crystal, symmetry, case, method, remark, result
Cu4CdZnSn2S8, No. 111, holes, r²SCAN + spin-orbit coupling, "The undoped crystal's own electrons and holes change the coefficient by 10 μV/K or more up to 10¹⁹ per cm³ at 600 K and up to 10²⁰ at 900 K, and the second set's often at heavier doping and lower temperature too. Those values, of which some even have their sign reversed, hang on the gap, and on giving electrons and holes the same relaxation time. r2SCAN usually makes a gap too narrow. HSE06 gives these bands a gap of 1.13 eV", thermopower at 900 K for a doping level of 1e+18 cm⁻³ -109 uV/K; thermopower at 900 K for a doping level of 1e+19 cm⁻³ 13 uV/K; thermopower at 900 K for a doping level of 1e+20 cm⁻³ 323 uV/K; thermopower at 900 K for a doping level of 1e+21 cm⁻³ 168 uV/K
AgHgPS4, No. 7, -, r2SCAN meta-GGA, -, static dielectric constant ε_0 13